Formula, Symmetry, Case, Functional, Remark, Result, measured
YInI6, -, "neutral vacant iodine site in a sheet, 32-atom simulation cell, with respect to the elemental phases", r2SCAN+D3(BJ), doubtful: it includes the strain energy of another functional's geometry, defect formation enthalpy ΔHf 2.2 eV, -
Ag9Cu, #47, "neutral boron interstitial, 40-atom host supercell, Cu-rich regime", r²SCAN, -, defect formation enthalpy ΔHf 1.6 eV, -
Pd2Cu7AlSn2, Imm2, -, GGA-PBEsol, -, average bond length from Al to its 12 closest atoms 2.606 Å, -
ordered Cd0.625Hg0.25Zn0.125S, #8, -, HSE, -, calculated largest energy gap near the Fermi level 1.769 eV; calculated E_gap (HOMO-LUMO) 1.769 eV, -
Hf5Ru6Sn, #71, -, PET-OMAD-S (machine-learned potential), -, formation energy -0.7 eV per atom, -
La8AuZn2, #12, -, r²SCAN, -, atomic volume 31 Å³ per atom, -
Nb2RuTe4, #12, -, SevenNet-l3i5 (machine-learned potential), without LO-TO splitting, highest Γ-point phonon frequency 201 cm⁻¹, -
Sr2Mg5In3, #21, "strontium-site europium, 1-in-6 replacement", PET-OMat-S (machine-learned potential), -, ΔE_sub 0.0 eV, -
BaSr3Pd, #107, "neutral barium self-interstitial, 25 atoms per supercell", rev-vdW-DF2, -, electronic density of states near the Fermi level (within about 0.4 eV) 0.859 states/eV per atom, -
Ga4PSb3, R3m, "Mg substituting for Ga (site 1 of 4), 1 in 16", r²SCAN, -, ΔE_sub 0.4 eV, -
Sc2ZrNiCu2Al3, #38, "neutral antisite scandium on the copper sublattice, 36 atoms per supercell", r2SCAN+rVV10+SOC, -, electronic density of states near the Fermi level (within about 0.4 eV) 0.647 states/eV per atom, -
Ta4CdRh11, #40, far configuration, r2SCAN+SOC, -, electronic density of states near the Fermi level (within about 0.4 eV) 0.549 states/eV per atom, -
CaP4, P21/c, "(010) surface, 7.7 Å film", HISS, -, IP 4.9 eV, -
GeAs2Te4, #166, "germanium-site gold, 1-in-4 replacement", r2SCAN+SOC, doubtful: it includes the strain energy of another functional's geometry, ΔE_sub 0.4 eV, -
(11-20) ordered Mg0.2Zn0.8S0.8Te0.2 surface, #160, 3.9 Å thick film, GGA-PBEsol, -, surface energy γ 0.3 J/m², -
cubic double perovskite Sr2AlTaO6, -, "tantalum-site gold, 1-in-4 replacement", r²SCAN, -, ΔE_sub 12.5 eV, -
pseudowollastonite-type SrSiO3, -, "silicon-site selenium (site 2 of 2), 1-in-6 replacement", HSE, -, ΔE_sub 8.5 eV, -
(101) Ba3Sr4 surface, #139, 9.5 Å thick film, r2SCAN+D4, -, electronic density of states near the Fermi level (within about 0.2 eV) 1.535 states/eV per atom, -
(110) FeCoPdNi surface, #99, 5.4 Å thick film, PET-OMat-S (machine-learned potential), -, surface energy γ 2.0 J/m², -
CdS, R3m, "neutral S vacancy (site 3 of 3), 24-atom cell", r²SCAN, -, calculated largest energy gap near the Fermi level 1.842 eV; calculated E_gap (HOMO-LUMO) 1.842 eV, "undoped CdS (greenockite, P63mc): band gap = 2.4 eV"
(100) Ta3Ge2 surface, #127, 3.4 Å thick film, r²SCAN, -, surface energy γ 2.4 J/m², -
spinel CdAl2O4, -, -, HSE, -, atomic volume 10 Å³ per atom, -
Sr4Mg4GaSiSn2, #6, -, r2SCAN+rVV10, -, electronic density of states near the Fermi level (within about 0.4 eV) 0.263 states/eV per atom, -
In4HgSeTe2, #10, "neutral vacant selenium site, 32-atom simulation cell, with respect to the elemental phases", r²SCAN, -, defect formation enthalpy ΔHf 1.6 eV, -
Pd4Cu3As, #139, "arsenic-site gallium, 1-in-4 replacement", N12, -, electronic density of states near the Fermi level (within about 0.4 eV) 0.367 states/eV per atom, -
Ti5NbC2N4, P3m1, "neutral C vacancy (site 2 of 2), 48-atom cell", r²SCAN, "doubtful: the cells may differ in a second way, such as a distortion that only some of them made, so their differences needn't come from the stated change", largest displacement of a host atom 0.109 Å, -
TaNb2W2Mo, Amm2, -, GGA-PBEsol, -, electronic density of states near the Fermi level (within about 0.2 eV) 0.608 states/eV per atom; GH 87.17 GPa; Young's modulus E in the Hill approximation 234.0 GPa; Hill-averaged Poisson ratio 0.342; isotropic aggregate VP 5.092 km/s; isotropic aggregate VS 2.495 km/s, -
LaHS2, #11, -, GGA-PBEsol, -, atomic volume 21 Å³ per atom, -
FeSeS, #14, "sulfur-site phosphorus, 1-in-8 replacement", WC, doubtful: it includes the strain energy of another functional's geometry, ΔE_sub 0.3 eV, -
In5GaP4Sb2, #156, "neutral vacant indium site (site 3 of 5), 36-atom simulation cell, with respect to the elemental phases", GGA-PBEsol, -, defect formation enthalpy ΔHf 1.0 eV, -
(010) V3C2 surface, #63, 13.9 Å thick film, HSE, doubtful: it includes the strain energy of another functional's geometry, surface energy γ 4.0 J/m², -
TiPd12Sn3, #123, "neutral vacant palladium site (site 5 of 5), 32 atoms per supercell", r²SCAN, -, electronic density of states near the Fermi level (within about 0.4 eV) 0.303 states/eV per atom, -